Within vdW-DF-C09, α-Mg₃Bi₂ in P-3m1, no. 164 (remark: without LO-TO splitting) is found to have a highest Γ-point phonon frequency of 232 cm^-1.